Computed values

[PBEsol] Li2PdAl in F-43m (remark: not checked against measurements): Fermi surface area summed over both spins = 37.4 Å⁻², mean Fermi velocity = 9.27 ×10⁵ m/s, density of states at the Fermi level = 0.366 states/(eV atom)